formula & space group & functional & result & experimental value \\
\hline
Li$_{4}$RuH$_{5}$ (lithium ruthenium hydride) & #87 & PBEsol & theoretical density 2.85 g cm⁻³; energy above the lowest-energy combination of other phases 5 meV atom⁻¹; electronic DOS g(E$_{F}$) 0.11 per eV per atom & - \\
intermetallic HfMnFe$_{4}$ & #216 & r2SCAN & theoretical density 9.45 g cm⁻³; energy above the lowest-energy combination of other phases 1 meV atom⁻¹; cohesive energy E$_{c}$ 4.84 eV/atom; electronic DOS g(E$_{F}$) 0.61 per eV per atom & - \\
KH & Fm-3m & r2SCAN & theoretical density 1.47 g cm⁻³; energy above the lowest-energy combination of other phases -90 meV atom⁻¹; cohesive energy E$_{c}$ 1.88 eV/atom & density 1470 kg/m³ (298 K), cohesive energy 1.89 eV per atom \\
intermetallic Ti$_{2}$Mn & #139 & r2SCAN & theoretical density 5.66 g cm⁻³; energy above the lowest-energy combination of other phases 25 meV atom⁻¹; cohesive energy E$_{c}$ 4.26 eV/atom; electronic DOS g(E$_{F}$) 0.68 per eV per atom & - \\
Sc$_{6}$Sb$_{5}$Se & #12 & r2SCAN & theoretical density 5.39 g cm⁻³; energy above the lowest-energy combination of other phases 3 meV atom⁻¹; cohesive energy E$_{c}$ 4.53 eV/atom; electronic DOS g(E$_{F}$) 0.229 per eV per atom & - \\
intermetallic GdZnGa & #194 & r2SCAN & theoretical density 7.92 g cm⁻³; energy above the lowest-energy combination of other phases 19 meV atom⁻¹; cohesive energy E$_{c}$ 3.39 eV/atom; electronic DOS g(E$_{F}$) 0.52 per eV per atom & - \\
AlV3O9 & C2/c & r2SCAN & theoretical density 2.84 g cm⁻³; energy above the lowest-energy combination of other phases 7 meV atom⁻¹; cohesive energy E$_{c}$ 5.97 eV/atom & - \\
Fe5Co6Ge & Immm & r2SCAN & theoretical density 8.46 g cm⁻³; energy above the lowest-energy combination of other phases 5 meV atom⁻¹; cohesive energy E$_{c}$ 4.84 eV/atom; electronic DOS g(E$_{F}$) 0.26 per eV per atom & - \\
Ga2GeTe & I-42d & r2SCAN+rVV10 & theoretical density 5.39 g cm⁻³; energy above the lowest-energy combination of other phases -15 meV atom⁻¹; cohesive energy E$_{c}$ 3.38 eV/atom & - \\
MgBe$_{2}$Te$_{3}$ (magnesium beryllium telluride) & #36 & r2SCAN & theoretical density 4.53 g cm⁻³; energy above the lowest-energy combination of other phases 34 meV atom⁻¹; cohesive energy E$_{c}$ 3.32 eV/atom & - \\
BaMg$_{2}$S$_{3}$ (barium magnesium sulfide) & #71 & r2SCAN & theoretical density 3.37 g cm⁻³; energy above the lowest-energy combination of other phases 23 meV atom⁻¹; cohesive energy E$_{c}$ 4.29 eV/atom & - \\
D023 hafnium trialuminide & #139 & revTPSS & theoretical density 6.42 g cm⁻³; electronic DOS g(E$_{F}$) 0.29 per eV per atom & density 6.31 g/cm³ (X-ray) \\